Computed values

Al3PAs2 (No. 5), neutral phosphorus vacancy (VP), 48 atoms per supercell by HSE06 hybrid DFT -> calculated max. energy gap near E_F 0.741 eV, calculated ε(lowest unoccupied) − ε(highest occupied) 0.515 eV, net magnetic moment of the simulation cell (spin only) 1 Bohr magnetons, max. atomic spin moment m_s 0.047 Bohr magnetons
HgCrF6 (mercury chromium fluoride) (No. 148), zinc-on-mercury substitution (ZnHg), on 1 of 4 sublattice sites by r2SCAN meta-GGA (remark: doubtful) -> calculated max. energy gap near E_F 1.173 eV, calculated ε(lowest unoccupied) − ε(highest occupied) 0.565 eV